Simulation summary

a-HfO2 with a surface OH coverage of 6.7 per nm², reaction C5H7O2* + H2O → Hacac + OH* at a full inhibitor layer of acetylacetone (enol) (bound by Hacac + OH* → C5H7O2* + H2O; 3.3 per nm²), in-plane cell area 1.19 nm²
functional: ωB97M-V//r²SCAN+rVV10
remark: r2SCAN+rVV10 missed its lab check on layers' densities and losses; one patch of a glass that a learned potential made; the gaseous product is hardly bound there
reaction energy from the separated reactants to the adsorbed products: 1.07 eV

Co native oxide surface model: wurtzite CoO(0001), 5.7 OH/nm², all bridging, reaction O-H* + MoO2Br2 → O-MoO2Br* + HBr, in-plane cell area 1.40 nm²
functional: rev-vdW-DF2//r²SCAN+rVV10
remark: not checked against measurements; other bonds change too; this method nearly closes the oxide's gap
E(separated products) − E(separated reactants): -1.13 eV

clean Ru(10-10), reaction MoOCl4 → MoOCl3* + Cl*, in-plane cell area 0.92 nm²
functional: RPBE//r²SCAN+rVV10
remark: not checked against measurements; its electronic state is in doubt; other bonds change too; r2SCAN+rVV10's magnetism here may be an artefact
reaction energy to the adsorbed products relative to the separated reactants (annealed surface): -4.23 eV

clean W(110), reaction C11H26NSi* + H2 → C11H27NSi + H* at a full inhibitor layer of (dimethylamino)dimethyl(octyl)silane (bound by SiMe2(nOct)(NMe2) → SiC11H26N* + CH3*; 1.3 per nm²), in-plane cell area 1.48 nm²
functional: r²SCAN+rVV10
remark: this method missed its lab check on layers' densities and losses; the reference surface relaxed to a lower form
reaction energy from the separated reactants to the adsorbed products: 0.53 eV
E(separated products) − E(separated reactants): 2.16 eV
reaction energy for desorption of the gaseous product: 1.64 eV

OH- and H-passivated Si(100)-(2×1) with one of each on every dimer and the OH groups lined up on a single side of the row, reaction Si-H* + Ru(tmm)(CO)3 → Si-Ru(CO)3(tmm·H)* (Ru(tmm)(CO)3 = tricarbonyl(trimethylenemethane)ruthenium), in-plane cell area 1.18 nm²
functional: HSE06-D3(BJ)//r²SCAN+rVV10
remark: not checked against measurements
reaction energy from the separated reactants to the adsorbed products: -0.90 eV

bare tetragonal W2N(001), β-Mo2N-type, reaction Ru(EtCp)2 → C14H17Ru* + H* (by C-H scission, on the surface's metal atoms; Ru(EtCp)2 = bis(ethylcyclopentadienyl)ruthenium), in-plane cell area 1.46 nm²
functional: RPBE//r²SCAN+rVV10
remark: not checked against measurements; its electronic state is in doubt; the slab has a lower form
reaction energy to the adsorbed products relative to the separated reactants (annealed surface): -0.80 eV

(101)-oriented α-cristobalite SiO2 with single ≡Si–OH groups at a surface concentration of 4.9 nm⁻², reaction Ru(tmm)(CO)3 → Ru(tmm)(CO)2* + CO (Ru(tmm)(CO)3 = tricarbonyl(trimethylenemethane)ruthenium), in-plane cell area 1.63 nm²
functional: HSE06-D3(BJ)//r²SCAN+rVV10
remark: not checked against measurements
reaction energy from the separated reactants to the adsorbed products: 0.75 eV
E(separated products) − E(separated reactants): 0.84 eV
reaction energy for desorption of the gaseous product: 0.09 eV

beta-Si3N4 (0001) with 6.0 OH and 6.0 NH groups per nm², reaction O-H* + Ru(C6H6)(chd) → O-Ru(chd)(C6H6·H)* (Ru(C6H6)(chd) = (benzene)(1,3-cyclohexadiene)ruthenium), in-plane cell area 1.50 nm²
functional: rev-vdW-DF2//r²SCAN+rVV10
remark: not checked against measurements; the slab has a lower form
reaction energy from the separated reactants to the adsorbed products: 0.39 eV

clean Mo(110), reaction MoO2Cl2 → MoO2Cl* + Cl* at a full inhibitor layer of phenylphosphonic acid (bound by PhPO3H2 → PC6H6O3* + ½ H2; 2.0 per nm²), less one molecule per cell,, in-plane cell area 1.54 nm²
functional: r²SCAN+rVV10
remark: not checked against measurements
reaction energy from the separated reactants to the adsorbed products: -5.27 eV

clean Cu(111), reaction AlCl3 → AlCl2* + Cl* at a full inhibitor layer of aniline (bound by aniline → C6H6N* + ½ H2; 5.4 per nm²), less one molecule per cell,, in-plane cell area 1.48 nm²
functional: r²SCAN+rVV10
remark: not checked against measurements
reaction energy from the separated reactants to the adsorbed products: -0.57 eV

W native oxide, modeled as a-WO3 with 4.1 OH/nm², reaction O-[C6H11]* + MoO2Cl2 → O-MoOCl2(O[C6H11])* at a full inhibitor layer of 3-hexyne (bound by hexyne + H* → C6H11*; 2.7 per nm²), in-plane cell area 1.46 nm²
functional: rev-vdW-DF2//r²SCAN+rVV10
remark: not checked against measurements; a surface atom is drawn up, over an unknown barrier; one patch of a glass that a learned potential made
reaction energy from the separated reactants to the adsorbed products: 0.84 eV

bare TiN(100), reaction Mo(CO)6 → Mo(CO)5* + CO* at a full inhibitor layer of 2,2,6,6-tetramethyl-3,5-heptanedione (enol) (bound by Hthd → C11H19O2* + ½ H2; 1.7 per nm²), 1.78 nm² cell
functional: rev-vdW-DF2//r²SCAN+rVV10
remark: not checked against measurements
reaction energy from the separated reactants to the adsorbed products: 0.27 eV